{"compound": "amorphous In-Ga-Zn oxide (In:Ga:Zn = 2:1:3)", "system": "Zn atom (neighbours O at 1.94, 1.97, 2.10, 2.20 and 2.30 Å; nearest metal Zn at 2.48 Å), defect-free, quenched sample 4", "method": "HSE06 ΔSCF on r2SCAN geometries", "remark": "not checked against measurements; a learned potential made the glass", "Zn 2p BE shift vs. mean Zn BE of the defect-free film [eV]": -0.32}
{"compound": "a shorted capacitor of wurtzite Al0.67Sc0.33N (0001) between Ti-ended TiN(111) electrodes", "system": "8 cation planes thick, ordered alloy with zigzag chains of the rarer cation, rock-salt TiN strained to fit the film, abrupt single-domain model, with Pt in place of the metal of the electrode's first plane at its top interface, polarized toward the top interface, planes counted from the interface that the polarization points away from", "method": "r2SCAN+rVV10", "remark": "not checked against measurements; the electrode is strained by up to 5.6%; an electrode reconstructed", "DOS at the Fermi level in cation layer 7 [per eV per cation]": 0.0037, "DOS at the Fermi level in cation layer 8 [per eV per cation]": 0.011}
{"compound": "Ga-doped monoclinic ZrO2 (P21/c) with Ga on 12.5% of cation sites and charge-compensating vacancies on 3.12% of O sites", "system": "coherent with the (111) plane of the polar phase at 0% biaxial strain, in its own most stable orientation, one SQS supercell (Zr28Ga4O62)", "method": "DFT (r2SCAN)", "remark": "not checked against measurements; the monoclinic phase is strongly distorted", "pseudocubic lattice parameter, shortest axis [Å]": 5.091, "intermediate pseudocubic lattice parameter [Å]": 5.174, "longest pseudocubic lattice parameter [Å]": 5.429}
{"compound": "formation of surface-bound ethylcyclopentadienyl and SiCl from adsorbed cyclo[C(CH2CH3)(SiCl)CHCHCHCH] on the mixed Co–Si termination of CoSi2(110)", "method": "rev-vdW-DF2", "remark": "not checked against measurements", "ΔE_rxn (species adsorbed separately) [eV]": -0.36}
{"compound": "amorphous Ga-Zn oxide (Ga:Zn = 5:1)", "system": "O atom (bonded to 3 Ga; 2.55 Å from the defect) at interstitial H (charge -1; as H on metal; nearest metals Ga at 1.7 Å, Ga at 1.8 Å, Ga at 2.8 Å, Ga at 3.0 Å and Ga at 3.6 Å)", "method": "DFT (r2SCAN)", "remark": "not checked against measurements; a learned potential made the glass; usually not the lowest form at this charge; includes a lasting rearrangement of the glass; without the cell's charged background, about 0.2 eV higher per unit of positive charge; with the core hole its sign may differ", "initial-state chemical shift of the O 1s binding energy from its mean in the defect-free film [eV]": -0.75, "initial-state chemical shift of the O 1s XPS binding energy from the same atom's defect-free value [eV]": -0.14}
{"compound": "sapphire (Al2O3)", "system": "interstitial Ru (Ru_i), charge +1, spin 1/2, about Ci symmetry, nucleus: O with 4 Al at 1.86 to 2.06 Å and 1 Ru at 2.23 Å, 2.23 Å from the atom with the most spin, mean of 2 alike", "method": "r2SCAN on HSE06 geometries", "remark": "in a test radical the isotropic part was over 25% off the all-electron value", "¹⁷O A_iso [MHz]": -110, "¹⁷O dipolar hyperfine coupling T (A∥ = a_iso + 2T) [MHz]": -17.2}
{"compound": "surface reaction Si2H6_ads → SiH3SiH2_ads + H_ads on Ru(10-15) with 8.9 × 10¹⁴ cm⁻² of preadsorbed O", "system": "slab cell with a surface area of 1.35 nm²", "method": "optB88-vdW//rev-vdW-DF2", "remark": "not checked against measurements; it may split as it lands; the layer rearranges into a higher form than its reference, and a lower one may exist; an adsorbate has partly split; an adsorbed state may be short-lived; the search may have missed a lower arrangement of the layer", "ΔE_rxn (species adsorbed separately) [eV]": -0.94}
{"compound": "amorphous 1:4:1 indium-gallium-zinc oxide", "system": "O atom (bonded to 1 Ga and 2 Zn; 3.79 Å from the defect) at interstitial H (charge -1; as a hydroxyl; nearest metals Zn at 2.4 Å, Ga at 2.5 Å, In at 2.6 Å, Zn at 2.7 Å and Zn at 2.7 Å)", "method": "DFT (r2SCAN)", "remark": "such values missed their lab check; a learned potential made the glass; it may ionize in a larger cell; metals trap two of the electrons, and in HSE06 such forms are almost never as stable as charge +1", "nuclear quadrupole coupling constant C_Q of ¹⁷O [MHz]": 4.75, "EFG asymmetry parameter η": 0.49}
{"compound": "cubic Si", "space_group": "Fd-3m, no. 227", "system": "vacancy-type Frank partial with interstitial Ni at its core,, Burgers vector 1/3⟨111⟩, line along ⟨110⟩, fault plane (111), core structure: 5/7 ring, with every atom fourfold, one defect per 15.4 Å of line", "method": "DFT (r2SCAN)", "dNN(Ni) at the dislocation core, q = 0 [Å]": 2.18, "Löwdin atomic charge of Ni at the dislocation core (defect charge state 0) [e]": 0.52, "core-centre distance of the minimum-energy site, charge 0 [Å]": 1.7, "Voronoi excess volume, before segregation, of its most favourable core site at charge 0 [%]": 2.8}
{"compound": "In_i near the a-Al2O3/a-InGa3Zn2O8 interface", "system": "4.9 Å from interface 2 in a-Al2O3, bonded to 5 O for q = +3 and to 2 O for q = +1", "method": "DFT (r2SCAN)", "remark": "one site in one model; one charge is only metastable; includes a wider rearrangement of the stack; the defect moves or rebonds away from this site; the same calculation in HSE06 missed its lab check", "thermodynamic transition level ε(+3/+2) relative to the valence band maximum of amorphous InGa3Zn2O8 [eV]": 2.28, "thermodynamic transition level ε(+3/+1) relative to the valence band maximum of amorphous InGa3Zn2O8 [eV]": 2.19, "thermodynamic transition level ε(+2/+1) relative to the valence band maximum of amorphous InGa3Zn2O8 [eV]": 2.09}
{"compound": "amorphous In-Zn oxide (In:Zn = 1:1)", "system": "O atom (bonded to 3 In and 1 Zn at 1.95 to 2.53 Å), defect-free, quenched sample 7", "method": "DFT (r2SCAN)", "remark": "such values missed their lab check; a learned potential made the glass", "nuclear quadrupole coupling constant C_Q of ¹⁷O [MHz]": -2.19, "EFG asymmetry parameter η": 0.17}
{"compound": "cubic ordered Mg0.75Cd0.25Te", "space_group": "P-43m, no. 215", "system": "Ge dopant on a Mg site (GeMg), ordered alloy, chemical potentials referenced to the elemental phases", "method": "rev-vdW-DF2 with HSE06 band edges", "remark": "not checked against measurements", "formation energy with the Fermi level at midgap [eV]": 2.37, "equilibrium charge state for a mid-gap Fermi level [e]": 0.00}